Computed values

With vdW-DF2, we obtain for Mo(NtBu)2(NMe2)2 adsorbed on TiN(111), with a full layer of NH in the places of the next N (adsorbed without dissociation, 0.68/nm²) (remark: not checked against measurements; an idealized termination) a binding energy to the surface (negative if bound) of -0.84 eV. With DFT-r2SCAN, we obtain for O_i in a-In-Ga-Zn-O (In:Ga:Zn = 1:3:2) (site relaxing to an O–O peroxide dimer in the 0 charge state, with neighbors Ga at 1.87 Å and Zn at 2.06 and 2.44 Å on one end, Zn at 1.94 and 1.99 Å on the other) (remark: a learned potential made the glass; not checked against measurements, and a related check on crystals missed; the RPA puts such levels lower in energy; one site in one model) a (0/2−) charge transition level below the CBM of 0.91 eV. Calculations on H adatom on Ir(111) already carrying 5.8 CH3C species/nm² (simulation cell of 1.03 nm² in the surface plane) with RPBE//rev-vdW-DF2 (remark: the same calculation in rev-vdW-DF2 missed its lab check on clean surfaces) yield a formation energy relative to H2(g) of -0.19 eV and an adsorption energy difference from the bare surface (positive if weaker) of 0.18 eV. With r2SCAN+rVV10//rev-vdW-DF2, we obtain for cyclo[CCCH2CH2CHCHCH2CH]_ad + O_ad → cyclo[CCCH2CHCHCHCH2CH]_ad + OH_ad on the (211) surface of Rh (remark: the same calculation in rev-vdW-DF2 missed its lab check; the slab's lower magnetic state isn't used) an energy barrier measured from the isolated adsorbed reactants of 1.51 eV.